Simulation summary

TaAl7 (Fm-3m) / HSE06 hybrid DFT / electronic DOS in a window of about ±0.4 eV centered on the Fermi energy 0.520 states/eV per atom